With PET-OMAD-S (machine-learned potential), we obtain for CdPb4S4Se (R3m) a lowest q = 0 optical phonon frequency ν_opt (minus sign if imaginary) of 33.25 cm⁻¹.
With DFT-PBEsol, we obtain for BaSb3 (P21/c) a calculated Eg^dir of 0.437 eV.